r2SCAN + transition-state theory with a kT/h prefactor predicts that a Si dangling bond with mixed back-bonding (two O, one Si) near SiO<sub>2</sub>-covered Si(001), model 2 (0.9 Å into the amorphous SiO2 from interface 1, total charge 0, reaction: Si-F → bare Si + F in a nearby bond) (remark: one path at one site in one model; a route with other bond changes is lower; more than one step, with one saddle converged; not checked against measurements) has a log10 k<sub>fwd</sub> [s⁻¹] at 125 °C of -26.6 and a log10 k<sub>fwd</sub> [s⁻¹] at 400 °C of -10.2.